DFT results

Ga1 Mg3 Sr1 (P2₁/m, No. 11) by r2SCAN => real permittivity ε′ at 633 nm -5.3, imaginary part of the relative permittivity at 633 nm 28
As2 Bi1 La4 P1 (P2/m, No. 10) by r2SCAN+rVV10 => real permittivity ε′ at 633 nm 7.6, imaginary part of the relative permittivity at 633 nm 8.4
Pr2Co2Al (C2/c) by r2SCAN => real permittivity ε′ at 633 nm -2.8, imaginary part of the relative permittivity at 633 nm 25
B20 iron germanide by r2SCAN => real permittivity ε′ at 633 nm 11, imaginary part of the relative permittivity at 633 nm 22
Ir2 Zr3 (P-3m1, No. 164) by r2SCAN => real permittivity ε′ at 633 nm 2.5, imaginary part of the relative permittivity at 633 nm 17
Rh8GeSb2 (Immm) by r2SCAN => real permittivity ε′ at 633 nm -10, imaginary part of the relative permittivity at 633 nm 38
Ge4 La3 Pd2 Pt2 (Immm, No. 71) by r2SCAN => real permittivity ε′ at 633 nm 0.21, imaginary part of the relative permittivity at 633 nm 9.4
La4As3 (I-43d) by r2SCAN+rVV10 => real permittivity ε′ at 633 nm 2.4, imaginary part of the relative permittivity at 633 nm 7.3